Calculated properties

With HSE06-D3//r²SCAN+rVV10, we obtain for SnH4 adsorbed on α-cristobalite SiO2(101) with 4.9 single silanols per nm² (coverage 0.61 per nm², intact) (remark: the same calculation in r2SCAN+rVV10 missed its lab check) a ΔE_ads (negative means binding) of -0.34 eV.

With HISS, we obtain for O-vacancy defect near the interface of an amorphous Hf0.5Zr0.5O2 film on amorphous SiO2 (2.7 Å into the amorphous Hf0.5Zr0.5O2 from interface 1, at a site bonded to 2 Hf + 1 Zr, Fermi level at the VBM of amorphous Hf0.5Zr0.5O2, against O2 molecules) (remark: one site in one model; includes a wider rearrangement of the stack; not converged with the cell's size; a lower structure may be missing; not checked against measurements) a formation energy for a defect charge of +2 of -3.47 eV.

With a mean-field microkinetic model on RPBE//rev-vdW-DF2 (worse than guessing on published processes), we obtain for thermal ALD of RuSi on Ru/Si-terminated CsCl-type RuSi(110) from RuF5, then Si2H6 (doses: 10 Pa for 2 s then 100 Pa for 10 s, with 5 s purges) (remark: this model missed its lab check; saturation is unsure, as dense layers rebuild the surface; no growth of RuSi; that may be false, as this functional puts deposition too far uphill) a net Ru atom uptake per ALD cycle at 100 °C of 0.00 atoms/nm² and a net Si atom uptake per ALD cycle at 100 °C of 0.00 atoms/nm².

With rev-vdW-DF2//r²SCAN+rVV10, we obtain for the reaction Mo(CO)6 → MoC6O6(NH2)* (in which the surface's Si-N bond parts, with what it took from the surface in brackets) at a full inhibitor layer of benzotriazole (bound by benzotriazole + NH2* → C6H4N3* + NH3; 3.4 per nm²), less one molecule per cell, on amorphous Si3N4 with 4.3 NH2 and 4.3 NH per nm² (1.16 nm² cell) (remark: not checked against measurements; from a constrained structure, not a true saddle; its edge-sharing tetrahedra may be unusually reactive; one patch of a glass that a learned potential made; the slab has a lower form) a transition-state energy referenced to the reactants at infinite separation of 3.09 eV, an ETS − EIS, with the adsorbed state as initial state (IS) of 3.63 eV and a ΔE‡ shift of the TS level by the inhibitor (inhibited − uninhibited, best site on each) of 2.05 eV.

With RPBE//rev-vdW-DF2, we obtain for an adlayer of OH on Co(0001) (0.85 nm² cell) (remark: not checked against measurements) a ΔEf per adsorbate at 1.2 nm^-2 vs. H2O(g) and H2(g), mean of -0.04 eV, a ΔEf per adsorbate at 4.7 nm^-2 vs. H2O(g) and H2(g), mean of 0.08 eV, a ΔEf per adsorbate at 7.1 nm^-2 vs. H2O(g) and H2(g), mean of 0.13 eV and a ΔEf per adsorbate at 9.4 nm^-2 vs. H2O(g) and H2(g), mean of 0.16 eV.

Calculations on Si(100)-(2×1), with one H on each dimer atom, after replacing 3.4 H per nm² by F (1.18 nm² cell) with r²SCAN+rVV10 yield a mean QTAIM (Bader) atomic charge of added F bonded to 1 Si of -0.88 e and a mean F-Si bond length for added F bonded to 1 Si of 1.609 Å.

With r²SCAN+rVV10, we obtain for the removal of one surface atom as SiH4(g) on initially bare CoSi2(111), ending in a Si-Co-Si trilayer, after adsorbing 8.2 H per nm² (1.10 nm² cell) (remark: not checked against measurements; an upper bound) a ΔE_rem (minimum over sites found, any ligands supplied by the surface) of 3.89 eV.

With r²SCAN-D4//ωB97X-D3(BJ), we obtain for the gas-phase dissociative ionization e⁻ + Ga(CH2Ph)Cl2 → GaCl2 + CH2Ph⁺ + 2 e⁻ (remark: not checked against measurements) an Eth (thermochemical, 0 K) of 9.75 eV.

Calculations on antipolar orthorhombic Pbca ZrO2 with a cerium cation fraction of 6.25% (clamped to the polar phase's (111) plane at -1% biaxial strain, in its own lowest orientation, one quasi-random Zr30Ce2O64 cell) with DFT-LDA (remark: not checked against measurements) yield a smallest of the three pseudocubic lattice parameters of 5.009 Å, a bpc (apc ≤ bpc ≤ cpc) of 5.038 Å and a largest pseudocubic lattice parameter of 5.204 Å.

Calculations on rock-salt SnAs (Fm-3m) (r2SCAN structure) with PBEsol + Boltzmann transport with a constant mean free path (remark: not checked against measurements) yield a Δρ⊥/ρ0 (orbital, averaged over three axes, Bλ = 100 T·nm) of 0.28 %, a Δρ⊥/ρ0 (orbital, averaged over three axes, Bλ = 1000 T·nm) of 10 %, an orbital Δρ∥/ρ0 averaged over three axes at Bℓ = 100 T·nm of 0.072 % and an orbital Δρ∥/ρ0 averaged over three axes at Bℓ = 1000 T·nm of 4.0 %.

With HSE06 hybrid DFT, we obtain for V_O with added F near the a-Al2O3/a-InGaZnO4 interface (0.7 Å into the amorphous InGaZnO4 from interface 2) (remark: one site in one model; a lower structure may be missing; not checked against measurements) a binding energy Eb referenced to an isolated F atom, positive for a bound state, for the Fermi level at the valence band maximum of amorphous InGaZnO4 of 3.18 eV, a detachment energy of fluorine as a free atom when the Fermi level lies at midgap of amorphous InGaZnO4 of 4.49 eV and a binding energy of F relative to a free F atom (positive if bound), Fermi level at the CBM of amorphous InGaZnO4 of 5.80 eV.

With HSE06 on r²SCAN geometries, we obtain for an H atom (neighbours Zn at 1.67 Å (which has 3 O), In at 1.96 Å (5 O); nearest O at 2.43 and 2.52 Å) at interstitial H (charge -1; as H on metal; nearest metals Zn at 1.7 Å, In at 2.0 Å, Ga at 2.7 Å, In at 3.2 Å and In at 3.3 Å) in amorphous oxide with a metal composition of In:Ga:Zn = 2:1:1 (remark: such values missed their lab check, which had only other elements; a learned potential made the glass; usually not the lowest form at this charge) a ²H quadrupole coupling constant C_Q of 0.042 MHz and an asymmetry parameter η of the electric field gradient tensor of 0.67.

With ωB97M-V/SMD//B3LYP-D4, we obtain for the aqueous cleavage of the Si-N bond of Si(NHSiH3)(OH)2-NHSiH3 (a cluster model of silicon nitride) by acid hydrolysis with H3O⁺ (3 further explicit waters, etchant at 1 mol/L, associative path) (remark: this method missed its lab check; the change with temperature is unreliable; ωB97M-V's Si-N barriers are far below those from measured etch rates) a free energy of activation ΔG_act (80 °C, max. rise from reactants or any prior minimum) of 59.7 kJ mol⁻¹, a log10 of the reaction rate per bond in 1/s from the Eyring equation at 80 °C with 1 M etchant of 4.0, a free energy of activation ΔG_act (160 °C, max. rise from reactants or any prior minimum) of 78.9 kJ mol⁻¹ and a log10 of the reaction rate per bond in 1/s from the Eyring equation at 160 °C with 1 M etchant of 3.4.

With r²SCAN+rVV10, we obtain for one Kr atom in glassy Al2O3 (at one cell's bottleneck, in a ring of 5 Al and 5 O atoms, centred 1.22 Å from the nearest atom of the undisturbed glass, closest contact Kr to O 2.44 Å, at the transition state) (remark: a learned potential made the glass; bonds of the glass change) a Kr Bader charge of -0.05 e, a greatest distance moved by any atom of the glass of 1.54 Å, a glass-network distortion energy ΔE_dist of 2.69 eV and a strain energy not recovered on removing the gas of 0.27 eV.

Calculations on a Cl atom (in Cl4Mo; bonded to Mo, and to Cu of the surface; one of 2 alike) of the adsorbed product of the step MoCl5 → MoCl4* + Cl* on clean Cu(111) surface (coverage 1.14 per nm²) with PBEsol ΔSCF on r²SCAN+rVV10 geometries (remark: its lab check passed, but had no case like this; the product may have lower forms) yield a BE(Cl 2p3/2) relative to the Fermi edge with single-line experimental calibration of 198.39 eV.

Calculations on an O atom (in CO; bonded to C, and to 2 Mo of the surface; one of 2 alike) of the adsorbed product of the step Co(C5H5)(CO)* → Co(C5H5)* + CO* (earlier: CoCp(CO)2 dissociates at its bond to CO) on clean Mo(110) surface (coverage 0.89 per nm²) with r²SCAN ΔSCF on r²SCAN+rVV10 geometries (remark: its lab check passed, but had no case like this; the product may have lower forms) yield a BE(O 1s) relative to the Fermi edge with single-line experimental calibration of 531.61 eV.